With r2SCAN+D4, we obtain for hafnium(IV) sulfide [P6_3mc] a surface sulfur vacancy formation energy of 4.36 eV.
With r2SCAN+rVV10, we obtain for SrLu2HfS6 [C2/m] (element: S) a surface sulfur vacancy formation energy of 4.64 eV.